Simulation summary

a-InGaZnO4 (cooling rate 3 K/ps), O atom (bonded to 1 In and 1 Ga at 1.77 to 2.01 Å), no defects, quench #7
functional: LAK on r2SCAN geometries
remark: such values missed their lab check; a learned potential made the glass
quadrupole coupling C_Q of ¹⁷O: 4.55 MHz

amorphous SiO2 with 4.1 OH per nm², C atom (in a molecule with no bond to the surface; bonded to 2 H, N and C) of intact adsorbed (3-aminopropyl)triethoxysilane, coverage 0.69 per nm²
functional: r2SCAN ΔSCF on r2SCAN+rVV10 geometries
remark: its lab check passed, but had no case like this; one small patch, and a learned potential made the glass; the surface is metastable, as it has a lower form
core-level C 1s binding energy (from the vacuum level of the adsorbate-free surface, calibrated to one measured line): 291.39 eV

MoOF4 adsorbed on Mo(110) precovered with 8.0 O per nm², 1.12 nm² cell
functional: optB88-vdW//rev-vdW-DF2
remark: the same calculation in rev-vdW-DF2 missed its lab check on clean surfaces; the layer rearranges into a higher form than its reference, and a lower one may exist; it may split as it lands
change in adsorption energy from the clean surface (positive if weaker): 1.41 eV

bare Si(100), with buckled dimers (p(2×2)), band of the skeletal bend at N bonded to two C and Si (mixed with the motion of the slab's own bonds; the higher in wavenumber of 2 such; one mode per cell) at the reacting site after the step Hf(NEtMe)4 → Hf(NEtMe)3* + NEtMe*, 1.2 nm² cell
functional: rev-vdW-DF2
remark: the product may have lower forms; less sure, as it couples to atoms that were held
harmonic wavenumber: 427 cm-1